Simulation summary

FePt2Al4 [R-3m]; r²SCAN; log moment slope with log volume 1.87; hydrostatic bulk modulus 154 GPa
CsVI3 [P63/mmc]; r²SCAN+SOC; magnetic anisotropy constant -0.21 MJ/m³; magnetic anisotropy energy -0.26 meV per magnetic atom
Y2Au2In3 [C2/m]; r²SCAN; reflectance (450 nm) 53 %; reflectance (550 nm) 58 %; reflectance (633 nm) 61 %; reflectance (650 nm) 61 %
RbTb2CuS4 [Cmcm]; r²SCAN; distance to the next valence band 0.03 eV
ScZnAl [P63/mmc]; r²SCAN; mean Bader basin volume (Sc) 12.1 Å³; mean Bader basin volume (Zn) 24.1 Å³; mean Bader basin volume (Al) 16.7 Å³
NaYCdF6 [P3]; r²SCAN; nearest neighbours (Na–F) 2.26 Å; nearest neighbours (Y–F) 2.29 Å; nearest neighbours (Cd–F) 2.35 Å
La3MnN5 [I4/mcm]; r²SCAN; bulk modulus 137 GPa
BaMn2(PO4)2 [I41/acd]; r²SCAN+U; electrons per atom (filled shells, O 2p) 5.1; band centre from the valence band top (filled shells, O 2p) -3.76 eV
Nb2WMo6 [C2/m]; r²SCAN; electrons per atom (filled shells, Nb 4d) 4.2; band centre from the Fermi level (filled shells, Nb 4d) -2.50 eV; electrons per atom (filled shells, W 5d) 4.8; band centre from the Fermi level (filled shells, W 5d) -2.70 eV; electrons per atom (filled shells, Mo 4d) 5.2; band centre from the Fermi level (filled shells, Mo 4d) -2.66 eV
BaPd2As2 [P21/m]; r²SCAN; resistivity times mean free path along worst axis 92.0 ×10⁻¹⁶ Ω m²
SbClF8 [P-1]; r²SCAN+rVV10; hole mass (at 12° from [10−1]) 16 m_e; hole mass (at 24° from [1−10]) 39 m_e
Cu2B2SeS3 [C2]; r²SCAN; elastic constant (C44) 82.8 GPa; elastic constant (C55) 54.9 GPa; elastic constant (C66) 85.0 GPa; elastic constant (C15) -23.2 GPa; elastic constant (C25) 1.7 GPa; elastic constant (C35) 16.2 GPa
Sr2Ni4Ga3 [Cmce]; r²SCAN; nearest neighbours (Ni–Ga) 2.40 Å; nearest neighbours (Sr–Ni) 2.82 Å
SrLa2Se3 [P-3m1]; r²SCAN+rVV10; quadrupole coupling size (La) 1.12 MHz; highest NQR line (La) 0.239 MHz
Sc2AgAl3 [P-6m2]; r²SCAN; nearest neighbours (Ag–Al) 2.60 Å; nearest neighbours (Al–Al) 2.60 Å; nearest neighbours (Sc–Ag) 3.04 Å
Sc9GaAl2 [P4/mmm]; r²SCAN; site moments (Ga) -0.08 μB; site moments (Al) -0.06 μB